Calculated properties

C12H18BrN4O3Re (P-1) by r2SCAN+rVV10 → average QTAIM charge of N -1.00 e, average QTAIM charge of H 0.12 e, average QTAIM charge of Re 1.55 e, average QTAIM charge of C 0.39 e, average QTAIM charge of O -1.22 e, average QTAIM charge of Br -0.74 e
Sc3ZrPd2 (P4/mmm) by DFT-r2SCAN → elastic constant C11 153 GPa, elastic constant C12 72.7 GPa, elastic constant C13 75.4 GPa, elastic constant C33 113 GPa, elastic constant C44 45.9 GPa, elastic constant C66 35.6 GPa
MgIrGe2 (Cmcm) by DFT-r2SCAN (remark: metallic, and in good metals electrons carry most of the heat) → bulk-to-shear modulus ratio 2.07, longitudinal speed of sound 4.78 km s⁻¹, transverse wave speed cT 2.59 km s⁻¹, Debye velocity 2.89 km s⁻¹, Debye temp. 337 K, glass limit of κ_lat 0.85 W m-1 K-1
maricite NaNiPO4 by r2SCAN+U → Na-site Vzz -1.31 ×10²¹ V/m², asymmetry parameter of the electric field gradient at Na 0.83, magnitude of e²qQ/h at the Na site 3.31 MHz, position of the highest-frequency peak in the sodium NQR spectrum 1.83 MHz, Ni-site Vzz -8.29 ×10²¹ V/m², asymmetry parameter of the electric field gradient at Ni 0.98
Zr2CuIn (P4/mmm) by DFT-r2SCAN → resistivity–mean free path product along the worst axis 28.2 ×10⁻¹⁶ Ω m²
Na2Fe3(PO4)3 (C2/c) by r2SCAN+U → electron m* (∥ b) 6.5 m_0, electron effective mass along the c axis 23 m_0
ScAlWO6 (P-31c) by DFT-r2SCAN → O 2p PDOS per atom integrated over occupied states 5.0, DOS-weighted average of E − E_VBM over occupied O 2p states -2.36 eV
Hf2PtGe2 (C2/m) by DFT-r2SCAN → plasma frequency ωp 2.63 eV, √⟨v_F²⟩ 4.22 ×10⁵ m/s, product of resistivity and mean free path 32.9 ×10⁻¹⁶ Ω m², smallest intraband plasma frequency 2.38 eV, Drude plasma energy (maximum over directions) 2.90 eV, resistivity × MFP along the best axis 29.5 ×10⁻¹⁶ Ω m²
TiRhPdZn (F-43m) by DFT-r2SCAN → bare conduction-electron plasma energy Ep 4.47 eV, lowest volume plasmon energy Ep 12.51 eV, opaque-surface solar absorptance α_sol 46 %, luminous transmittance of a 10 nm thick film 26 %, ⟨ε2^inter⟩ (800–2500 nm) 28
La3Pd2Zn2Ge4 (Immm) by DFT-r2SCAN → lanthanum 5d density of states at the Fermi energy per eV per lanthanum atom 0.71, lanthanum 4f density of states at the Fermi energy per eV per lanthanum atom 0.074, palladium 4d density of states at the Fermi energy per eV per palladium atom 0.19, zinc 3d density of states at the Fermi energy per eV per zinc atom 0.007, germanium 4s density of states at the Fermi energy per eV per germanium atom 0.010, germanium 4p density of states at the Fermi energy per eV per germanium atom 0.36
CaHfIr2 (P4/mmm) by DFT-r2SCAN → Hf 5d PDOS per atom integrated over occupied states 3.0, Hf 5d-band center vs. EF (occupied states) -3.45 eV, Ir 5d PDOS per atom integrated over occupied states 8.2, Ir 5d-band center vs. EF (occupied states) -2.64 eV
SrAuAl2 (Cmcm) by DFT-r2SCAN → electronic density of states at the Fermi level N(EF) 0.54 per eV per atom